Simulation summary

According to r2SCAN+rVV10, an isolated slab with 6 metal-atom layers built from bulk P21/c ZrO2 in the (010) orientation (after adsorption of 2 HF per 27 Å² on each of the two surfaces) (remark: not checked against measurements) has an interlayer relaxation between cation layers 1 and 2 relative to the bulk (numbered from the surface, averaged over both faces) of 0.1 %, an interlayer relaxation between cation layers 2 and 3 relative to the bulk (numbered from the surface, averaged over both faces) of 0.1 % and an interlayer relaxation between cation layers 3 and 4 relative to the bulk (numbered from the surface, averaged over both faces) of 0.0 %.
According to r2SCAN+rVV10, a Pca2_1 HfO2 (011) slab in vacuum (6 cation layers) (c-axis polarization, 1×2 surface periodicity, positive face gaining and negative face losing 1 O²⁻ per 74 Å²) (remark: not checked against measurements) has a relative change in interlayer spacing from the bulk value for cation layers 1 and 2 (layer 1 at the positive face of the polarisation) of -17.1 %, a relative change in interlayer spacing from the bulk value for cation layers 2 and 3 (layer 1 at the positive face of the polarisation) of 7.2 %, a relative change in interlayer spacing from the bulk value for cation layers 3 and 4 (layer 1 at the positive face of the polarisation) of -3.1 %, a relative change in interlayer spacing from the bulk value for cation layers 4 and 5 (layer 1 at the positive face of the polarisation) of 5.0 % and a relative change in interlayer spacing from the bulk value for cation layers 5 and 6 (layer 1 at the positive face of the polarisation) of -10.5 %.
According to r2SCAN+rVV10, an isolated slab with 3 metal-atom layers built from bulk P21/c Hf0.5Zr0.5O2 in the (100) orientation (alternating Hf/Zr atomic layers, clean surfaces) (remark: this method missed its lab check; it may have no barrier to the lower form; only metastable) has a bulk-referenced out-of-plane strain between cation planes 1 and 2 (labeled from the higher-vacuum-level side) of -0.7 % and a bulk-referenced out-of-plane strain between cation planes 2 and 3 (labeled from the higher-vacuum-level side) of -3.6 %.